First-principles data

At the r2SCAN level, a Te_Ti⁰ center (7-fold site) in Ti3VTe6 (#148) (calculated in a cell of 30 atoms) shows a DOS within ~0.4 eV of EF of 0.553 states/eV per atom, a spin polarization near the Fermi level of 46.94 %, a total spin moment per cell of 11.57 μ_B and a largest local spin magnetic moment μ_spin of 2.453 μ_B.